At the PBEsol level, wurtzite cadmium telluride (10-10) (7.9 Å slab) shows a ⟨dNN⟩ of 2.753 Å, a height difference between the highest and lowest nuclei in the film of 5.881 Å and a closest atom–atom distance of 2.711 Å.
According to PET-MAD-S 1.6 (machine-learned potential), the (100) surface of Hf2Zr2AuCu in C2/m (22.5 Å film) has a specific surface energy of 2.48 J m-2.
According to HSE06, tetragonal thallium monosulfide in I4/mcm has a theoretical energy band gap of 1.31 eV. In experiments on TlS (I4/mcm), the band gap is 0.9 eV.
At the PBE level, Sr4H4BrCl3 in I4mm shows a formation energy of -1.54 eV atom⁻¹.
At the PBE level, AlGa3N4 (010) in Cm (7.9 Å slab) shows an ionization potential (IP) of 5.75 eV.
At the LDA level, indium in Im-3m shows a density of states N(E) averaged over approximately EF ± 0.2 eV of 0.448 states/eV per atom and a mean magnitude of the group velocity on the Fermi surface of 15.14 10⁵ m/s.
At the BLYP level, TiTaSi4 (010) in Amm2 (5.3 Å slab) shows a work function Φ of 3.99 eV.
According to r²SCAN, TiNbCN in R3m has a density of states N(E) averaged over approximately EF ± 0.4 eV of 0.331 states/eV per atom.
At the PBE+D3(BJ) level, a sheet of ZrVSe2Te2 in Pm (N = 2 layers) (remark: doubtful) shows a work function Φ of 4.81 eV.
At the PW91 level, Co3Ag (100) in I4/mmm (5.5 Å slab) shows a net spin moment of 1.38 μ_B/atom.
According to PBEsol, InSc3O6 in R3 has a B0 of 181 GPa.
At the AM05 level, rhodium germanide (100) in Pnma (8.5 Å slab) (remark: doubtful: it includes the strain energy of another functional's geometry) shows a specific surface energy of 2.26 J m-2.